Calculated properties

saddle point for the gas-phase Al(C₂H₅)₃ + O → Al(CH₃CH)(C₂H₅)₂ + OH abstraction reaction, triplet path | ωB97X-D3(BJ) | length of the breaking C–H bond: 1.28 angstrom | breaking-bond C-H MBO: 0.53 | interatomic distance R(O-H) of the incipient bond: 1.24 angstrom | Mayer's bond order for the nascent oxygen-hydrogen bond: 0.40
monoclinic ZrO₂ (space group P2₁/c, no. 14), Ta-O pair (Ta_Zr–Oᵢ), charge -1, atom: O with 1 Ta at 2.02 Å, 2 Zr at 2.16 to 2.25 Å and 5 O at 2.31 to 2.60 Å, part of the defect | PBEsol ΔSCF on r²SCAN geometries (remark: such values missed their lab check) | O 1s XPS chemical shift vs. the mean of all oxygen sites in the defect-free crystal: -0.79 eV
amorphous GaZnO_x (Ga/Zn = 2/1), O atom (bonded to 2 Ga and 1 Zn; 3.39 Å from the defect) at interstitial H (charge -1; as H on metal; nearest metals Ga at 1.6 Å, Zn at 2.5 Å, Zn at 3.0 Å, Zn at 3.1 Å and Zn at 3.2 Å) | HSE06 on r²SCAN geometries (remark: such values missed their lab check; a learned potential made the glass; usually not the lowest form at this charge) | C_Q(¹⁷O): 5.18 MHz
bimolecular gas-phase abstraction step H + Ta(CH₃O)₅ → Ta(CH₃O)₄(HCHO) + H₂ | PBE0-D3(BJ)//ωB97X-D3(BJ) (remark: the same calculation in ωB97M-V missed its lab check on activation energies) | enthalpic barrier at 298 K from infinitely separated reactants along the doublet reaction path: 6.8 kJ mol⁻¹